Computed values

With r2SCAN, we obtain for Na3Sc3CrSe8 (space group R-3m) a mean Bader basin volume (Na) of 9.5 Å³, a mean Bader basin volume (Sc) of 10.6 Å³, a mean Bader basin volume (Cr) of 11.0 Å³ and a mean Bader basin volume (Se) of 35.2 Å³. Calculations on rhombohedral CdBrCl (space group R3m) with r2SCAN+rVV10 yield a mean Bader basin volume (Cd) of 16.3 Å³, a mean Bader basin volume (Br) of 33.7 Å³ and a mean Bader basin volume (Cl) of 29.7 Å³. Calculations on monoclinic Ni2Cu2Ga (space group C2/m) with r2SCAN yield a mean Bader basin volume (Ni) of 11.5 Å³, a mean Bader basin volume (Cu) of 11.2 Å³ and a mean Bader basin volume (Ga) of 11.7 Å³. With r2SCAN, we obtain for rhombohedral BiIrS2 (space group R-3m) a mean Bader basin volume (Bi) of 32.6 Å³, a mean Bader basin volume (Ir) of 15.7 Å³ and a mean Bader basin volume (S) of 20.2 Å³. With r2SCAN, we obtain for monoclinic Zn5Ga12Al2 (space group C2/m) a mean Bader basin volume (Zn) of 16.6 Å³, a mean Bader basin volume (Ga) of 19.7 Å³ and a mean Bader basin volume (Al) of 14.1 Å³. With r2SCAN, we obtain for ScPd7Sb2 (space group I4/mmm) a mean Bader basin volume (Sc) of 9.9 Å³, a mean Bader basin volume (Pd) of 18.5 Å³ and a mean Bader basin volume (Sb) of 19.4 Å³. With r2SCAN, we obtain for orthorhombic Y2Ir3Pd2B4 (space group Fmmm) a mean Bader basin volume (Y) of 14.6 Å³, a mean Bader basin volume (Ir) of 19.4 Å³, a mean Bader basin volume (Pd) of 16.2 Å³ and a mean Bader basin volume (B) of 8.3 Å³. Calculations on orthorhombic RbPSe6 (space group Pca2_1) with r2SCAN+rVV10 yield a mean Bader basin volume (Rb) of 28.2 Å³, a mean Bader basin volume (P) of 14.9 Å³ and a mean Bader basin volume (Se) of 31.2 Å³. Calculations on Sr3MgIn2 (space group P4/mmm) with r2SCAN yield a mean Bader basin volume (Sr) of 23.0 Å³, a mean Bader basin volume (Mg) of 44.5 Å³ and a mean Bader basin volume (In) of 46.7 Å³. Calculations on tetragonal Cs2K2OBr2 (space group I4/mmm) with r2SCAN+rVV10 yield a mean Bader basin volume (Cs) of 40.5 Å³, a mean Bader basin volume (K) of 20.6 Å³, a mean Bader basin volume (O) of 19.4 Å³ and a mean Bader basin volume (Br) of 45.8 Å³. With r2SCAN, we obtain for hexagonal LiLa3SnS7 (space group P6_3) a mean Bader basin volume (Li) of 3.6 Å³, a mean Bader basin volume (La) of 20.9 Å³, a mean Bader basin volume (Sn) of 16.8 Å³ and a mean Bader basin volume (S) of 28.4 Å³. Calculations on Pb3(XeF2)11(PF6)6 (space group C2/m) with r2SCAN+rVV10 yield a mean Bader basin volume (Pb) of 19.2 Å³, a mean Bader basin volume (P) of 2.2 Å³, a mean Bader basin volume (Xe) of 32.3 Å³ and a mean Bader basin volume (F) of 14.3 Å³. Calculations on CaZn8 (space group I4/mmm) with r2SCAN yield a mean Bader basin volume (Ca) of 12.8 Å³ and a mean Bader basin volume (Zn) of 16.7 Å³. Calculations on monoclinic YGaCl4 (space group C2/c) with r2SCAN+rVV10 yield a mean Bader basin volume (Y) of 13.9 Å³, a mean Bader basin volume (Ga) of 28.6 Å³ and a mean Bader basin volume (Cl) of 31.7 Å³. With r2SCAN, we obtain for monoclinic Pt5Ge2 (space group C2/c) a mean Bader basin volume (Pt) of 17.8 Å³ and a mean Bader basin volume (Ge) of 12.1 Å³. With r2SCAN, we obtain for cubic ScTiCuZn (space group F-43m) a mean Bader basin volume (Sc) of 11.2 Å³, a mean Bader basin volume (Ti) of 13.1 Å³, a mean Bader basin volume (Cu) of 20.3 Å³ and a mean Bader basin volume (Zn) of 20.6 Å³. Calculations on triclinic K2AsHF6 (space group P1) with r2SCAN yield a mean Bader basin volume (K) of 20.1 Å³, a mean Bader basin volume (As) of 13.9 Å³, a mean Bader basin volume (H) of 0.9 Å³ and a mean Bader basin volume (F) of 16.9 Å³. Calculations on Ba3PtO5 (space group P4/mbm) with r2SCAN yield a mean Bader basin volume (Ba) of 23.2 Å³, a mean Bader basin volume (Pt) of 18.9 Å³ and a mean Bader basin volume (O) of 14.5 Å³. With r2SCAN, we obtain for tetragonal NbPd9Cu2 (space group P4/mmm) a mean Bader basin volume (Nb) of 12.3 Å³, a mean Bader basin volume (Pd) of 15.5 Å³ and a mean Bader basin volume (Cu) of 11.5 Å³. With r2SCAN+U, we obtain for trigonal barium cuprate (space group P3_121) a mean Bader basin volume (Ba) of 24.6 Å³, a mean Bader basin volume (Cu) of 12.4 Å³ and a mean Bader basin volume (O) of 14.5 Å³. Calculations on monoclinic Mg5GeBr12 (space group C2/m) with r2SCAN+rVV10 yield a mean Bader basin volume (Mg) of 5.9 Å³, a mean Bader basin volume (Ge) of 17.1 Å³ and a mean Bader basin volume (Br) of 36.5 Å³. Calculations on orthorhombic La2YbPdPt2Sn3 (space group Amm2) with r2SCAN yield a mean Bader basin volume (La) of 21.2 Å³, a mean Bader basin volume (Yb) of 16.4 Å³, a mean Bader basin volume (Pd) of 21.5 Å³, a mean Bader basin volume (Pt) of 27.7 Å³ and a mean Bader basin volume (Sn) of 24.3 Å³. Calculations on ThCu3Al2 (space group Cmmm) with r2SCAN yield a mean Bader basin volume (Th) of 22.6 Å³, a mean Bader basin volume (Cu) of 16.8 Å³ and a mean Bader basin volume (Al) of 12.7 Å³. Calculations on orthorhombic La2MgGaS5 (space group Cmc2_1) with r2SCAN yield a mean Bader basin volume (La) of 21.3 Å³, a mean Bader basin volume (Mg) of 5.8 Å³, a mean Bader basin volume (Ga) of 12.5 Å³ and a mean Bader basin volume (S) of 27.2 Å³.